Simulation summary

Within PBEsol on HSE06 geometries, the In–Co complex (In_Si–Co_i) in c-Si (charge 0, spin 1, about C3v symmetry, nucleus: Si with 4 Si at 2.36 to 2.39 Å and 1 Co at 2.73 Å, 2.73 Å from the atom with the most spin, mean of 3 alike) (remark: the isotropic part lacks core polarization) is found to have a Si-29 contact hyperfine constant of -7.64 MHz and an axial spin-dipolar term b of the ²⁹Si A-tensor (A∥ = a_iso + 2b) of 0.69 MHz.
Within r²SCAN+rVV10, the reaction O-H* + O-SiH(NMe2)2* → (O)2SiH(NMe2)* + HNMe2 (later ligand exchange; following O-H* + SiH(NMe2)3 → O-SiH(NMe2)2* + HNMe2; the grafted Si is bonded to one O of the surface) on hydroxylated monoclinic HfO2(-111) surface bearing 2.3 terminal OH and 2.3 bridging OH per nm² (periodic cell with a 1.31 nm² cross section) (remark: other bonds change too) is found to have a new Si-O bond length in the product of 1.65 Å.
Within RPBE, Si DB with Si_2O backbonding near the SiO2/Si(001) interface (1.2 Å into the Si from interface 1, total charge 0, reaction: Si• + NH3 → Si-NH2 + H) (remark: one path at one site in one model; the bonds that change differ from those named; the released atom ends up bonded, not free; only one step of a longer route, starting from an intermediate; the products have a lower arrangement; not checked against measurements) is found to have a reverse activation energy of 0.23 eV.
The band of the Si-O stretch of OH bonded to Si (mixed with the bend of OH bonded to Si; motion of the slab's own bonds; one mode per cell) at the reacting site before the step O-Hf(OMe)3* + H2S → O-Hf(OMe)2(SH)* + MeOH (earlier: Hf(OMe)4 monomer binds at O-H and loses OMe as MeOH) on α-cristobalite SiO2(101) surface with 4.9 single silanol groups per nm² (lateral cell size 1.6 nm²) was studied in GGA-PBEsol, where its mean bond length ⟨r⟩ of the stretching bonds equals 1.622 Å.
[Co(C5H7O2)2(H2O)2]⁰(aq) (octahedral, quartet, ligand bound by 4 carbonyl O; ligand, in any protonation state: acetylacetonate) was studied in ωB97M-V/SMD//B3LYP-D4 with no outer waters, where its HOMO eigenvalue equals -8.558 eV, its ε_LUMO (orbital may be diffuse) equals 0.702 eV, its solvation free energy (continuum model) equals -91.0 kJ/mol and its magnitude of the dipole moment equals 4.32 D.
Within HSE, Hg on Sn's site in rutile SnO2 (space group P42/mnm) (net spin 1 μB at charge +1 and 2 μB at charge 0) (remark: such values missed their lab check) is found to have an emission bandwidth at 0 K for electron capture by a center of charge +1 of 0.57 eV.
Within r²SCAN on HSE06 geometries, Ru incorporated on the Ti sublattice (Ru_Ti) in antiferrodistortive SrTiO3 (charge +2, spin 1, about C1 symmetry, nucleus: O with 1 Ru at 1.88 Å, 1 Ti at 2.12 Å and 2 Sr at 2.70 to 2.73 Å, 1.88 Å from the atom with the most spin) (remark: some of the distortion may be the host's own; in a test radical the isotropic part was over 25% off the all-electron value) is found to have an a_iso(¹⁷O) of -5.66 MHz and a ¹⁷O anisotropic HFCC A_aniso (A∥ = A_iso + 2A_aniso) of -8.82 MHz.
Within r²SCAN, Na-In co-doped h-BN-like ZnO (4.17% Na, 4.17% In of cation sites), constrained to be planar (fully relaxed, single Zn44Na2In2O48 SQS) (remark: not checked against measurements) is found to have an E − Ewz of 96.0 meV per formula unit.
Within HSE06 on r²SCAN geometries, a Ga atom (bonded to 4 O at 1.83 to 1.88 Å) in a-Ga2O3 (melt-quench model no. 7, without defects) (remark: such values missed their lab check; a learned potential made the glass) is found to have a ⁷¹Ga quadrupole coupling constant (C_Q) of 7.1 MHz.
V_Si near the Si2N2O/Si(001) interface (2.3 Å into the Si from interface 1, Si coordination 4) was studied in TASK (remark: one site in one model; a nearby site is lower; a lower state of another sort isn't counted; includes a wider rearrangement of the stack; the same calculation in HSE06 missed its lab check), where its disproportionation energy U_eff for 2 D^q → D^(q+1) + D^(q−1), q = 0 equals 1.07 eV.
Within HSE06 band edges on the r²SCAN+rVV10 line-up, a shorted capacitor of tetragonal (P42/nmc) HfO2 (100) between Rh(110) electrodes (8 cation planes thick, clamped to the polar phase's lattice, pseudocubic indices, fourfold axis in the plane along the polar phase's long axis, fcc Rh strained to fit the film, abrupt single-domain model) (remark: this method missed its lab check) is found to have an electron barrier height averaged over both interfaces of 2.62 eV and a (Φp,top + Φp,bottom)/2 of 3.67 eV.
O3 adsorbed on Cu(100), with half a layer of Cl in fourfold hollows (c(2×2)) (coverage 0.99 per nm², intact) was studied in vdW-DF2 (remark: at best metastable, as a reacted form is lower in r2SCAN+rVV10; a bond of the surface opens), where its shortest bond from adsorbate O to surface Cu equals 2.01 Å.
Within HSE, the oxygen vacancy with an added hydrogen atom near the interface of amorphous Al2O3 deposited on β-Ga2O3(-201) (6.0 Å into β-Ga2O3 from interface 1) (remark: one site in one model; the passivant doesn't stay bonded at the defect; this method missed its lab check) is found to have a 69Ga isotropic hyperfine interaction at the main spin-bearing atom, charge state +2 of 1376.0 MHz.
Within rev-vdW-DF2, the I-loss step SiI2CH3* → SiICH3* + I* on the ScSi(010) slab (Sc/Si-terminated, bulk cell edges c < a < b) (remark: not checked against measurements) is found to have an energy change of the surface reaction, each species adsorbed on its own of 0.81 eV.
the aqueous cleavage of the Si-Si bond of SiH(OSiH3)(SiH3)-SiH3 (a cluster model of silicon's native oxide) by water (helped by H3PO4) (extra explicit waters: 3, etchant: 1 M, mechanism: associative) was studied in PBE0-D3(BJ)/SMD//B3LYP-D4 (remark: this method missed its lab check; in ωB97M-V/SMD it lies below a neighboring minimum, so is no barrier from that side), where its TS3 Gibbs energy vs. free reactants (2 H transfers, 25 °C) equals 81.5 kJ/mol.
Intact adsorbed SiHCl3 on bare MgO(100) (coverage 0.71 per nm²) was studied in r²SCAN on r²SCAN+rVV10 geometries (remark: a bond of the surface opens), where its E_vac(with adsorbate) − E_vac(without adsorbate) equals 0.94 eV.
the oxidative addition of CH3CH2I to Ir(hfac)(CO) in the gas phase, giving Ir(C2H5)(hfac)I(CO) (hfac: hexafluoroacetylacetonate) was studied in ωB97X-D3(BJ), where its ΔSr(T = 298 K, P = 1 bar) equals -187.3 J/(mol K) and its ZPE correction to ΔH_rxn equals 4.6 kJ/mol.
the gas-phase ligand exchange Ir(Me-amd)(CO)2 + SiH2Cl2 → IrCl(CO)2 + SiH2ClN(C(CH3)(NCH3))(CH3) (Me-amd: N,N'-dimethylacetamidinate) was studied in transition-state theory with Eckart tunneling on ωB97M-V//ωB97X-D3(BJ) (remark: not checked against measurements), where its high-pressure-limit log₁₀(reaction efficiency per collision) at 100 °C equals -12.5, its high-pressure-limit log₁₀(reaction efficiency per collision) at 200 °C equals -11.4, its high-pressure-limit log₁₀(reaction efficiency per collision) at 300 °C equals -10.6 and its high-pressure-limit log₁₀(reaction efficiency per collision) at 400 °C equals -10.0.
the wet-etch step cleaving the Ge-H bond of GeH2(SiH3)-H (SiGe cluster model) with OH⁻ and N(CH3)4⁺ in water (reactants plus 3 explicit H2O, preformed etchant complex conc. 1 M, direct non-adduct route) was studied in LC-ωPBE-D3(BJ)/SMD//B3LYP-D4 (remark: this method missed its lab check), where its ΔG of the reactant complex vs. separated reactants (25 °C) equals 22.2 kJ/mol, its ΔG(INT) relative to isolated reactants (bond cleaved, new group on central atom, T = 25 °C) equals 114.3 kJ/mol and its ΔG of the product complex vs. separated reactants (25 °C) equals 17.2 kJ/mol.
Within r²SCAN+rVV10, tetragonal (P42/nmc) Hf0.5Zr0.5O2 co-doped with 9.38 at.% La and 9.38 at.% P (cation basis) (fully relaxed, single Hf13Zr13La3P3O64 SQS) (remark: the tetragonal cell is distorted, and is tetragonal only on average) is found to have an average effective coordination number of La of 7.4, a mean bond length at La sites of 2.420 Å, an average effective coordination number of Hf of 6.1, a mean bond length at Hf sites of 2.114 Å, an average effective coordination number of Zr of 6.1 and a mean bond length at Zr sites of 2.128 Å.
An O atom (of a hydroxyl; neighbours Ga at 1.84 Å (which has 4 O), Zn at 2.11 Å (5 O); H at 0.989 Å; 0.99 Å from the defect) at an O vacancy holding two H (charge +2; as one H on metal and a hydroxyl; the missing O was bonded to 2 Ga and 1 Zn; nearest metals Ga at 1.7 Å, Zn at 2.1 Å, Ga at 2.9 Å, Ga at 3.1 Å and Zn at 3.3 Å) in amorphous In-Ga-Zn oxide (In:Ga:Zn = 1:2:1) was studied in r²SCAN ΔSCF (remark: a learned potential made the glass; includes a lasting rearrangement of the glass; without the cell's charged background, about 0.2 eV higher per unit of positive charge), where its ΔEB(O 1s) with respect to the pristine-film O average equals 1.14 eV.
The Ca–N complex (Ca_Y–N_O) in cubic Y2O3 (charge +1, spin 1/2, on the Y site with 6 O at a mean 2.28 Å, about C1 symmetry, nucleus: Y with 5 O at 2.21 to 2.33 Å and 1 N at 2.61 Å, 2.61 Å from the atom with the most spin) was studied in HSE (remark: the isotropic part lacks core polarization), where its ⁸⁹Y hyperfine A-tensor eigenvalue of smallest magnitude equals -6.56 MHz, its ⁸⁹Y HFC principal value (middle in magnitude) equals -6.68 MHz and its ⁸⁹Y hyperfine A-tensor eigenvalue of largest magnitude equals -13.0 MHz.
Within r²SCAN+rVV10, a single Ti adatom on Au(111) under 3% of biaxial compression (remark: the adatom is metastable, as it's lower once it enters or rearranges the surface) is found to have a d(ad–Au), shortest, most stable site of 2.57 Å, an adsorption height at the most stable site, measured from the clean surface's topmost atom of 1.93 Å, a q_Bader at the most stable adsorption site of 1.25 e and a magnitude of the adatom's Hirshfeld magnetic moment (spin only) at the lowest-energy site of 1.81 μ_B.
dissociative electron attachment to gas-phase WOCl4(OH2) yielding WOCl3(OH2)⁻ + Cl was studied in CCSD(T)//ωB97X-D3(BJ) (remark: not checked against measurements; some of this molecule's thresholds have a large triples correction; a ground state's spin is unsure), where its 0 K thermochemical threshold energy equals 0.68 eV.